HSE06 run on near-interfacial O-site N in a heterostructure of amorphous Al2O3 on bixbyite-phase In2O3(001), 2.5 Å from interface 1, on the bixbyite In2O3 side (remark: one site in one model; a metastable level; this method missed its lab check) finished: +3/+2 transition level above the VBM of bixbyite In2O3 = 1.58 eV, +2/+1 transition level above the VBM of bixbyite In2O3 = 1.75 eV, +1/0 transition level above the VBM of bixbyite In2O3 = 1.37 eV